DFT results

Compound & Symmetry & System & Functional & Remark & Result & experiment \\
\hline
CrCoPt2 & P4/mmm & - & DFT-PBEsol & doubtful; without LO-TO splitting & highest zone-center phonon frequency 248 cm⁻¹ & - \\
BaSr2CaSe4 & P2/m & -1% strain applied along the [100] axis & AM05 & - & volume 30 Å³ per atom & - \\
RuB & P-6m2 & +3.6% biaxial strain in the (11-20) plane & GW (G0W0@PBE) & - & calculated band gap 0.0 eV & - \\
Zn2Sb2O7 & C2/c & - & DD-RSH-CAM+SOC & - & calculated band gap 5.3 eV & - \\
BaMgSe2 & Cmcm & - & G0W0+BSE & - & refractive index at 589 nm with excitons 2.424 & - \\
elemental manganese & R-3m & -1% isotropic strain within the (0001) plane & DFT (r2SCAN) & - & lowest optical phonon at the zone centre (negative if imaginary) 125.3 cm⁻¹ & - \\
Zr2NiP & Amm2 & - & hybrid DFT (HSE06) & without LO-TO splitting & highest zone-center phonon frequency 371 cm⁻¹ & - \\
ZnBi2TiO6 & R3 & - & LDA+U & doubtful & hole mass (harmonic mean over directions) 1.549 m_e & - \\
hafnium(IV) sulfide & R-3m & +1% strain applied along the [0001] axis & rev-vdW-DF2 & - & volume 23 Å³ per atom & - \\
MnCr2Se4 & P-1 & - & DFT-PBEsol & doubtful: the gap is so narrow that the bands may be crossed or inverted & calculated band gap 0.1 eV & - \\
LaZn2InGe & Imm2 & - & DFT (LDA) & - & formation energy -0.4 eV per atom & - \\
LaPd2Si & R-3m & same cell size and shape as LaPd2Ga & DFT-PBEsol & without LO-TO splitting & highest zone-center phonon frequency 259 cm⁻¹ & - \\
La4As3Sb & Cmmm & - & hybrid DFT (HSE06) & - & density of states within about 0.2 eV of the Fermi level 0.049 states/eV per atom & - \\
ZnCdAl2As2O2 & P21 & - & DFT (LDA) & - & hole mass (harmonic mean over directions) 0.604 m_e; energy of mixing from ZnAlAsO and CdAlAsO in the Pca21 structure -2.163 meV/atom & - \\
K2LiAlH6 & Fm-3m & - & DFT-PBEsol & - & static dielectric constant 9 & - \\
alpha-Sn & Fd-3m & +4.5% shear strain between [110] and [001] & hybrid DFT (HSE06) & - & calculated band gap 0.0 eV & unstrained Sn (α (gray tin), Fd-3m): band gap = 0.0 eV (zero-gap) \\